WTeO6 (R-3), +1% biaxial strain in the (0001) plane / HSE06@PBE / calculated lowest direct bandgap 3.309 eV
zinc silicon nitride (R3m) / GW (G₀W₀@PBE) / calculated lowest direct bandgap 1.812 eV